Computed values

Q: What does r2SCAN+rVV10 give for the reaction O-H* + O-WCl4* → (O)2WCl3* + HCl (later ligand exchange; following O-H* + WCl5 → O-WCl4* + HCl; the grafted W is bonded to one O and one OH of the surface) on amorphous SiO2 with 4.1 OH per nm² (1.45 nm² cell) (remark: one patch of a glass that a learned potential made)?
A: The R(H-Cl) in the transition-state geometry, new bond is 1.48 Å, the d(O–H) at the TS (bond cleaved) is 1.32 Å, the d(W–Cl) at the TS (bond cleaved) is 2.62 Å and the ν<sub>i</sub>(TS), lower bound is 216 cm^-1.

Task: estimate the r2SCAN+rVV10 result for the reaction Cl* + H* → HCl(g) (recombinative desorption; both atoms leave one Ge atom) with both atoms from the first of two neighbouring top atoms that aren't dimerised (GeH-Cl and GeH-H) on otherwise H-passivated Si(001)-2×1 surface (surface cell area 2.36 nm²).
Answer: R(H-Cl) in the transition-state geometry, new bond 1.56 Å, d(Ge–H) at the TS (bond cleaved) 1.71 Å, d(Ge–Cl) at the TS (bond cleaved) 2.70 Å and ν<sub>i</sub>(TS), lower bound 630 cm^-1